First-principles data

With r²SCAN+rVV10, we obtain for a loss peak (mostly the symmetric C-H stretch of CH3 bonded to C) in the infrared difference spectrum (after less before, reacting groups only, field normal to the surface, 20 cm-1 line width) of the step O-H* + (O)2Hf(NEtMe)2* → (O)3Hf(NEtMe)* + HNEtMe (earlier: Hf(NEtMe)4 binds at O-H and loses NEtMe as HNEtMe, then the grafted group loses NEtMe as HNEtMe to another O-H) on a-SiO2 with 4.1 surface OH sites per nm² (supercell cross-section 1.5 nm²) (remark: not checked against measurements; one small patch, and a learned potential made the glass; the product may have lower forms) an infrared (IR) absorption intensity lost per simulation cell, as for one line of the same height of 13 km/mol.